{"compound": "NbCoRh2", "space_group": "P4/mmm", "method": "r²SCAN", "average Bader volume of Nb [Å³]": 12.1, "average Bader volume of Co [Å³]": 11.5, "average Bader volume of Rh [Å³]": 15.9}
{"compound": "CdMn3Cl8", "space_group": "R-3m", "method": "r2SCAN+U+rVV10", "average Bader volume of Cd [Å³]": 15.5, "average Bader volume of Mn [Å³]": 11.3, "average Bader volume of Cl [Å³]": 28.7}
{"compound": "La2IrPdP2", "space_group": "P-6m2", "method": "r²SCAN", "average Bader volume of La [Å³]": 20.7, "average Bader volume of Ir [Å³]": 23.1, "average Bader volume of Pd [Å³]": 20.6, "average Bader volume of P [Å³]": 20.4}
{"compound": "Ta2MnFe3", "space_group": "P63/mmc", "method": "r²SCAN", "average Bader volume of Ta [Å³]": 15.3, "average Bader volume of Mn [Å³]": 12.2, "average Bader volume of Fe [Å³]": 12.7}
{"compound": "TaPd2Cu", "space_group": "I4/mmm", "method": "r²SCAN", "average Bader volume of Ta [Å³]": 13.3, "average Bader volume of Pd [Å³]": 16.3, "average Bader volume of Cu [Å³]": 12.1}
{"compound": "C11H12ClFN2O2", "space_group": "P-1", "method": "r2SCAN+rVV10", "average Bader volume of C [Å³]": 8.5, "average Bader volume of H [Å³]": 5.6, "average Bader volume of O [Å³]": 18.1, "average Bader volume of N [Å³]": 14.9, "average Bader volume of Cl [Å³]": 29.0, "average Bader volume of F [Å³]": 14.4}
{"compound": "Al2VF9", "space_group": "P-3m1", "method": "r2SCAN+U", "average Bader volume of Al [Å³]": 3.0, "average Bader volume of V [Å³]": 7.6, "average Bader volume of F [Å³]": 14.3}
{"compound": "Sr2RhCuAl4", "space_group": "Amm2", "method": "r²SCAN", "average Bader volume of Sr [Å³]": 20.5, "average Bader volume of Rh [Å³]": 36.0, "average Bader volume of Cu [Å³]": 27.4, "average Bader volume of Al [Å³]": 17.5}
{"compound": "KNa4BiO5", "space_group": "C2/m", "method": "r²SCAN", "average Bader volume of K [Å³]": 21.6, "average Bader volume of Na [Å³]": 9.0, "average Bader volume of Bi [Å³]": 13.5, "average Bader volume of O [Å³]": 18.7}
{"compound": "Hf2Ru3Sn", "space_group": "P4/mmm", "method": "r²SCAN", "average Bader volume of Hf [Å³]": 12.6, "average Bader volume of Ru [Å³]": 19.6, "average Bader volume of Sn [Å³]": 16.1}
{"compound": "Na3Ag5Br8", "space_group": "R-3m", "method": "r2SCAN+rVV10", "average Bader volume of Na [Å³]": 9.3, "average Bader volume of Ag [Å³]": 20.0, "average Bader volume of Br [Å³]": 32.6}
{"compound": "Na5Fe3F14", "space_group": "P21/c", "method": "r2SCAN+U", "average Bader volume of Na [Å³]": 8.7, "average Bader volume of Fe [Å³]": 7.1, "average Bader volume of F [Å³]": 15.3}
{"compound": "ScVZn4", "space_group": "F-43m", "method": "r²SCAN", "average Bader volume of Sc [Å³]": 11.6, "average Bader volume of V [Å³]": 15.1, "average Bader volume of Zn [Å³]": 16.3}
{"compound": "CsPtUSe3", "space_group": "Cmcm", "method": "r2SCAN+rVV10", "average Bader volume of Cs [Å³]": 35.5, "average Bader volume of Pt [Å³]": 22.9, "average Bader volume of U [Å³]": 19.5, "average Bader volume of Se [Å³]": 30.4}
{"compound": "EuTeO4", "space_group": "P2", "method": "r²SCAN", "average Bader volume of Eu [Å³]": 17.0, "average Bader volume of Te [Å³]": 10.7, "average Bader volume of O [Å³]": 15.5}
{"compound": "CaRh2Ga9", "space_group": "P6/mmm", "method": "r²SCAN", "average Bader volume of Ca [Å³]": 16.1, "average Bader volume of Rh [Å³]": 18.5, "average Bader volume of Ga [Å³]": 18.1}
{"compound": "NaTl3Tc2O8", "space_group": "C2/m", "method": "r²SCAN", "average Bader volume of Na [Å³]": 8.7, "average Bader volume of Tl [Å³]": 27.8, "average Bader volume of Tc [Å³]": 11.7, "average Bader volume of O [Å³]": 16.3}
{"compound": "Cu3SiS4", "space_group": "Pmn21", "method": "r²SCAN", "average Bader volume of Cu [Å³]": 13.2, "average Bader volume of Si [Å³]": 6.2, "average Bader volume of S [Å³]": 23.4}
{"compound": "C4H14Cl2N2O6Zn", "space_group": "C2/c", "method": "r2SCAN+rVV10", "average Bader volume of N [Å³]": 12.7, "average Bader volume of H [Å³]": 3.1, "average Bader volume of Zn [Å³]": 11.4, "average Bader volume of C [Å³]": 6.3, "average Bader volume of O [Å³]": 16.6, "average Bader volume of Cl [Å³]": 31.6}
{"compound": "CuHgSeCl", "space_group": "Pbam", "method": "r²SCAN", "average Bader volume of Cu [Å³]": 15.9, "average Bader volume of Hg [Å³]": 24.7, "average Bader volume of Se [Å³]": 26.1, "average Bader volume of Cl [Å³]": 28.9}
{"compound": "PbMoP2O8", "space_group": "C2/c", "method": "r2SCAN+U", "average Bader volume of Pb [Å³]": 23.2, "average Bader volume of Mo [Å³]": 10.8, "average Bader volume of P [Å³]": 2.8, "average Bader volume of O [Å³]": 15.4}
{"compound": "AgSn2SeS3", "space_group": "R-3m", "method": "r2SCAN+rVV10", "average Bader volume of Ag [Å³]": 22.3, "average Bader volume of Sn [Å³]": 17.0, "average Bader volume of Se [Å³]": 31.4, "average Bader volume of S [Å³]": 26.3}
{"compound": "MnGa2I2Cl6", "space_group": "C2/m", "method": "r2SCAN+U+rVV10", "average Bader volume of Mn [Å³]": 11.6, "average Bader volume of Ga [Å³]": 12.3, "average Bader volume of I [Å³]": 50.5, "average Bader volume of Cl [Å³]": 31.5}
{"compound": "BaCa2Pd2", "space_group": "C2/m", "method": "r²SCAN", "average Bader volume of Ba [Å³]": 33.2, "average Bader volume of Ca [Å³]": 23.3, "average Bader volume of Pd [Å³]": 37.6}
{"compound": "La2Pt4BiSb3", "space_group": "P-4m2", "method": "r²SCAN", "average Bader volume of La [Å³]": 23.3, "average Bader volume of Pt [Å³]": 24.7, "average Bader volume of Bi [Å³]": 23.5, "average Bader volume of Sb [Å³]": 22.1}
{"compound": "Ba6MgAu2", "space_group": "Immm", "method": "r²SCAN", "average Bader volume of Ba [Å³]": 40.4, "average Bader volume of Mg [Å³]": 60.8, "average Bader volume of Au [Å³]": 43.6}
{"compound": "LaNiCuGa5", "space_group": "Imm2", "method": "r²SCAN", "average Bader volume of La [Å³]": 22.4, "average Bader volume of Ni [Å³]": 14.9, "average Bader volume of Cu [Å³]": 15.1, "average Bader volume of Ga [Å³]": 16.9}
{"compound": "C10H10Cu3N4O12", "space_group": "P21/c", "method": "r2SCAN+rVV10", "average Bader volume of Cu [Å³]": 10.5, "average Bader volume of C [Å³]": 7.3, "average Bader volume of O [Å³]": 15.3, "average Bader volume of N [Å³]": 10.7, "average Bader volume of H [Å³]": 2.3}
{"compound": "Ba2Au4SnSb3", "space_group": "P-4m2", "method": "r2SCAN+rVV10", "average Bader volume of Ba [Å³]": 26.8, "average Bader volume of Au [Å³]": 26.3, "average Bader volume of Sn [Å³]": 24.5, "average Bader volume of Sb [Å³]": 26.3}
{"compound": "α-caesium lead iodide", "method": "r2SCAN+rVV10", "average Bader volume of Cs [Å³]": 47.7, "average Bader volume of Pb [Å³]": 25.2, "average Bader volume of I [Å³]": 56.4}
{"compound": "Sr3In3Ga2", "space_group": "Cmcm", "method": "r²SCAN", "average Bader volume of Sr [Å³]": 21.7, "average Bader volume of In [Å³]": 35.8, "average Bader volume of Ga [Å³]": 29.1}
{"compound": "FeIr2Ge4", "space_group": "C2/m", "method": "r²SCAN", "average Bader volume of Fe [Å³]": 11.7, "average Bader volume of Ir [Å³]": 19.9, "average Bader volume of Ge [Å³]": 16.8}